DFT results

crystal & case & theory & Ge–C distance (bond formed in the reaction) [Å] & Mayer bond order of the Ge–C bond formed in the reaction \\
\hline
transition state of the gas-phase ligand exchange Ru(CH3)Cp(CO)2 + GeH4 → RuHCp(CO)2 + GeH3CH3 & spin multiplicity 1, reaction step 2/2 & ωB97X-D3(BJ) & 2.29 & 0.48 \\